First-principles data

reaction Ir(hfac)(CO)2* → Ir(hfac)(CO)* + CO* on Ir(211) precovered with 7.7 NH per nm², 1.82 nm² cell, hfac: hexafluoroacetylacetonate / harmonic transition-state theory on r²SCAN+rVV10//rev-vdW-DF2 (remark: the same calculation in rev-vdW-DF2 missed its lab check on clean surfaces' barriers; may be too fast, as any rise to the separated fragments isn't counted) / log10 of the unblocked reaction probability per gas-surface encounter at 300 °C (no blocking by the layer) 0.0
the reaction RhCl(PF3)2* → RhCl(PF3)* + PF3* on Rh(111) precovered with 6.4 CH3 per nm², 1.57 nm² cell / harmonic transition-state theory on rev-vdW-DF2 (remark: this method missed its lab check on clean surfaces' barriers; the barrier may be too high, as the path starts above the reactants' lowest state; any barrier to entering the layer is left out; may be too fast, as any rise to the separated fragments isn't counted) / log10 of the unblocked reaction probability per gas-surface encounter at 300 °C (no blocking by the layer) 0.0
reaction SiHCl3* → SiCl3* + H* on Si-terminated CoSi2(111) precovered with 2.7 Me-amd per nm², 1.49 nm² cell, Me-amd: N,N'-dimethylacetamidinate / harmonic transition-state theory on RPBE//rev-vdW-DF2 (remark: the layer has a lower arrangement that the search missed; the barrier may be too low, as DFT didn't follow the whole path; may be too fast, as any rise to the separated fragments isn't counted) / log10 of the unblocked reaction probability per gas-surface encounter at 300 °C (no blocking by the layer) -15.3
reaction Ru(EtCp)2* → Ru(cyclo[C(CH2CH3)CCHCHCH])(EtCp)* + H* on Ru(10-15) precovered with 5.9 O per nm², 1.69 nm² cell / harmonic transition-state theory on r²SCAN+rVV10//rev-vdW-DF2 (remark: the same calculation in rev-vdW-DF2 missed its lab check on clean surfaces' barriers; the layer rearranges into a higher form than its reference, and a lower one may exist; the search may have missed a lower arrangement of the layer; may be too fast, as any rise to the separated fragments isn't counted) / log10 of the unblocked reaction probability per gas-surface encounter at 300 °C (no blocking by the layer) 0.0
reaction Mo((CH3)3CN)2Cl2* → Mo(CH3C(CH2)(CH3)N)((CH3)3CN)Cl2* + H* on Mo(110) precovered with 9.1 CO per nm², 1.75 nm² cell / harmonic transition-state theory on rev-vdW-DF2 (remark: this method missed its lab check on clean surfaces' barriers; the surface itself rearranges; the layer rearranges into a higher form than its reference, and a lower one may exist; any barrier to entering the layer is left out; may be too fast, as any rise to the separated fragments isn't counted) / log10 of the unblocked reaction probability per gas-surface encounter at 300 °C (no blocking by the layer) 0.0
reaction AlH3(N(CH3)3)* → AlH3* + N(CH3)3* on Al-terminated θ-CuAl2(001) precovered with 2.2 hfac per nm², 1.83 nm² cell, hfac: hexafluoroacetylacetonate / harmonic transition-state theory on rev-vdW-DF2 (remark: this method missed its lab check on clean surfaces' barriers; the layer has a lower arrangement that the search missed; the surface itself rearranges; counts from the reactant's rearranged layer; the search may have missed a lower arrangement of the layer; no saddle, and the path may rise further; may be too fast, as any rise to the separated fragments isn't counted) / log10 of the unblocked reaction probability per gas-surface encounter at 300 °C (no blocking by the layer) 0.0
Ni(CH<sub>2</sub>CHCH<sub>2</sub>)<sub>2</sub>* → Ni(CH<sub>2</sub>CHCH<sub>2</sub>)(CH<sub>2</sub>CHCH)* + H* on NiSi<sub>2</sub>(111), Si-terminated, 5.2 CH<sub>2</sub>CHCH<sub>2</sub> nm⁻² precoverage, 1.15 nm² cell / harmonic transition-state theory on rev-vdW-DF2 (remark: this method missed its lab check on clean surfaces' barriers; the layer has a lower arrangement that the search missed; the layer rearranges into a higher form than its reference, and a lower one may exist; the search may have missed a lower arrangement of the layer; any barrier to entering the layer is left out; may be too fast, as any rise to the separated fragments isn't counted) / log10 of the unblocked reaction probability per gas-surface encounter at 300 °C (no blocking by the layer) -16.3
the reaction Ni(EtCp)2* → Ni(EtCp)* + (EtCp)* on Al/Ni-terminated NiAl(110) precovered with 11.0 H per nm², 1.64 nm² cell / harmonic transition-state theory on r²SCAN+rVV10//rev-vdW-DF2 (remark: the same calculation in rev-vdW-DF2 missed its lab check on clean surfaces' barriers; any barrier to entering the layer is left out; may be too fast, as any rise to the separated fragments isn't counted) / log10 of the unblocked reaction probability per gas-surface encounter at 300 °C (no blocking by the layer) -6.9
SiH<sub>2</sub>I<sub>2</sub>* scission to SiH<sub>2</sub>I* + I* on Si-terminated TaSi<sub>2</sub> (10-12) precovered by 6.5 I nm⁻², 1.53 nm² cell / harmonic transition-state theory on r²SCAN+rVV10//rev-vdW-DF2 (remark: the same calculation in rev-vdW-DF2 missed its lab check on clean surfaces' barriers; the barrier may be far too high, as the path may not begin at the reactant's lowest pose; the layer rearranges into a higher form than its reference, and a lower one may exist; the search may have missed a lower arrangement of the layer; any barrier to entering the layer is left out) / log10 of the unblocked reaction probability per gas-surface encounter at 300 °C (no blocking by the layer) -23.0
the reaction Nb(CH3)3Cl2* → Nb(CH3)2Cl2* + CH3* on Si-terminated NbSi2(10-12) precovered with 3.3 N(CH3)2 per nm², 1.53 nm² cell / harmonic transition-state theory on RPBE//rev-vdW-DF2 (remark: the layer rearranges into a higher form than its reference, and a lower one may exist; the search may have missed a lower arrangement of the layer; may be too fast, as any rise to the separated fragments isn't counted) / log10 of the unblocked reaction probability per gas-surface encounter at 300 °C (no blocking by the layer) -28.7
dissociation of adsorbed SiHCl<sub>3</sub> into adsorbed SiCl<sub>3</sub> and adsorbed H on the Si-terminated (011) surface of PtSi (b < a < c setting) precovered with 17.7 Pt per nm², 1.58 nm² cell / harmonic transition-state theory on r²SCAN+rVV10//rev-vdW-DF2 (remark: the same calculation in rev-vdW-DF2 missed its lab check on clean surfaces' barriers; the saddle is mainly another motion than the bond's breaking; may be too fast, as any rise to the separated fragments isn't counted) / base-10 logarithm of the reactive sticking coefficient at 300 °C 0.0
surface IrCl(CO)<sub>3</sub> splitting into IrCl(CO)<sub>2</sub> and CO, all adsorbed, on Al/Ir-terminated IrAl(110) precovered with 2.0 CH<sub>3</sub>CH(CH<sub>2</sub>)CH<sub>3</sub> per nm², 1.02 nm² cell / harmonic transition-state theory on optB88-vdW//rev-vdW-DF2 (remark: the same calculation in rev-vdW-DF2 missed its lab check on clean surfaces' barriers; may be too fast, as any rise to the separated fragments isn't counted; further bonds break past the saddle) / log10 of the unblocked reaction probability per gas-surface encounter at 300 °C (no blocking by the layer) 0.0
SiF<sub>4</sub>* → SiF<sub>3</sub>* + F* on Si-terminated tetragonal WSi<sub>2</sub>(112) with 14.5 preadsorbed Si atoms/nm², 1.24 nm² cell / harmonic transition-state theory on rev-vdW-DF2 (remark: this method missed its lab check on clean surfaces' barriers; the barrier may be far too high, as the path may not begin at the reactant's lowest pose; the search may have missed a lower arrangement of the layer; DFT didn't follow the whole path) / base-10 logarithm of the reactive sticking coefficient at 300 °C -7.4
SiH<sub>3</sub>CH<sub>3</sub>* → SiH<sub>2</sub>CH<sub>3</sub>* + H* on Si-terminated tetragonal MoSi<sub>2</sub>(112) with 16.9 preadsorbed Si atoms/nm², 1.24 nm² cell / harmonic transition-state theory on RPBE//rev-vdW-DF2 (remark: the layer has a lower arrangement that the search missed; the surface itself rearranges; counts from the reactant's rearranged layer) / base-10 logarithm of the reactive sticking coefficient at 300 °C -8.9
reaction Si3H8* → SiH3SiH2SiH2* + H* on Si-terminated IrSi(011) (axes b < a < c) precovered with 2.5 CH2CHCH2 per nm², 1.57 nm² cell / harmonic transition-state theory on rev-vdW-DF2 (remark: this method missed its lab check on clean surfaces' barriers; the saddle has no imaginary mode on a rigid slab; the layer rearranges into a higher form than its reference, and a lower one may exist; any barrier to entering the layer is left out; the saddle is mainly another motion than the bond's breaking) / log10 of the unblocked reaction probability per gas-surface encounter at 300 °C (no blocking by the layer) -5.3
reaction Ti(N(CH3)2)2Cl2* → Ti(CH3NCH2)(N(CH3)2)Cl2* + H* on Al-terminated Al3Ti(110) precovered with 7.1 CH3 per nm², 1.4 nm² cell / harmonic transition-state theory on RPBE//rev-vdW-DF2 (remark: the layer has a lower arrangement that the search missed; the program warned about an electronic state; the search may have missed a lower arrangement of the layer; the layer is metastable; may be too fast, as any rise to the separated fragments isn't counted) / log10 of the unblocked reaction probability per gas-surface encounter at 300 °C (no blocking by the layer) -33.8
reaction ScCp2Cl* → Sc(cyclo[CCHCHCHCH])CpCl* + H* on Al/Sc-terminated Al3Sc(111) precovered with 15.3 Al per nm², 2.03 nm² cell / harmonic transition-state theory on optB88-vdW//rev-vdW-DF2 (remark: the same calculation in rev-vdW-DF2 missed its lab check on clean surfaces' barriers; the surface itself rearranges; may be too fast, as any rise to the separated fragments isn't counted) / base-10 logarithm of the reactive sticking coefficient at 300 °C -0.9
reaction Ti(N(CH3)2)4* → Ti(CH3NCH2)(N(CH3)2)3* + H* on Si-terminated C54-TiSi2(111) precovered with 8.8 Cl per nm², 1.82 nm² cell / harmonic transition-state theory on r²SCAN+rVV10//rev-vdW-DF2 (remark: the same calculation in rev-vdW-DF2 missed its lab check on clean surfaces' barriers; the layer has a lower arrangement that the search missed; the surface itself rearranges; the layer rearranges into a higher form than its reference, and a lower one may exist; may include a further rebuilding of the surface; may be too fast, as any rise to the separated fragments isn't counted) / log10 of the unblocked reaction probability per gas-surface encounter at 300 °C (no blocking by the layer) -14.6
the reaction Ru(tmm)(CO)3* → Ru(CH2C(CH)CH2)(CO)3* + H* on Al-terminated RuAl(100) precovered with 14.9 Al per nm², 1.61 nm² cell, tmm: trimethylenemethane / harmonic transition-state theory on r²SCAN+rVV10//rev-vdW-DF2 (remark: the same calculation in rev-vdW-DF2 missed its lab check on clean surfaces' barriers; the surface itself rearranges; the layer is metastable; a lower path, on which other bonds change too, may exist; may be too fast, as any rise to the separated fragments isn't counted) / base-10 logarithm of the reactive sticking coefficient at 300 °C -1.6
the reaction SiCl4* → SiCl3* + Cl* on Si-terminated Mo3Si(110) precovered with 3.7 PF3 per nm², 1.35 nm² cell / harmonic transition-state theory on RPBE//rev-vdW-DF2 (remark: a lower path may have been missed; DFT didn't follow the whole path; may be too fast, as any rise to the separated fragments isn't counted) / log10 of the unblocked reaction probability per gas-surface encounter at 300 °C (no blocking by the layer) -22.2
the reaction Ni(CH2CHCH2)2* → Ni(CH2CHCH2)(CH2CCH2)* + H* on Ni-terminated δ-Ni2Si(100) (axes b < a < c) precovered with 13.4 Si per nm², 1.05 nm² cell / harmonic transition-state theory on r²SCAN+rVV10//rev-vdW-DF2 (remark: the same calculation in rev-vdW-DF2 missed its lab check on clean surfaces' barriers; the barrier may be far too high, as the path may not begin at the reactant's lowest pose; the surface itself rearranges; DFT didn't follow the whole path; may be too fast, as any rise to the separated fragments isn't counted) / base-10 logarithm of the reactive sticking coefficient at 300 °C 0.0
the reaction RhCl(CO)2* → RhCl(CO)* + CO* on Si-terminated MnP-type RhSi(011) (axes b < a < c) precovered with 12.6 Si per nm², 1.58 nm² cell / harmonic transition-state theory on rev-vdW-DF2 (remark: this method missed its lab check on clean surfaces' barriers; the search may have missed a lower arrangement of the layer; only an estimate, as no saddle converged; may be too fast, as any rise to the separated fragments isn't counted) / base-10 logarithm of the reactive sticking coefficient at 300 °C 0.0
TaBr<sub>5</sub>* → TaBr<sub>4</sub>* + Br* on Al<sub>3</sub>Ta(110), Al-terminated, 3.6 CH<sub>3</sub>CH(CH<sub>2</sub>)CH<sub>3</sub> nm⁻² precoverage, 1.4 nm² cell / harmonic transition-state theory on RPBE//rev-vdW-DF2 (remark: the layer rearranges into a higher form than its reference, and a lower one may exist; any barrier to entering the layer is left out; may be too fast, as any rise to the separated fragments isn't counted) / log10 of the unblocked reaction probability per gas-surface encounter at 300 °C (no blocking by the layer) -21.2